First-principles data

compound & case & functional & remark & migration energy for exchange with a neighbouring Ti vacancy [eV] \\
\hline
substitutional Ga on the Ti site in amorphous TiB$_{2}$ & site average & PBEsol on r²SCAN geometries & not checked against measurements; a learned potential made the glass; some hops end in hardly any well; sites were chosen for an easy hop of the host's atom & 0.75 \\
substitutional Pd on the Ti site in amorphous Ti$_{42}$Si$_{8}$N$_{50}$ & site average & RPBE on r²SCAN geometries & not checked against measurements; a learned potential made the glass; sites were chosen for an easy hop of the host's atom & 0.46 \\